Simulation summary

We ran r²SCAN on Pb2ZrTiO6 (P4mm, #99) and found that its ΔEf is -2.67 eV per atom.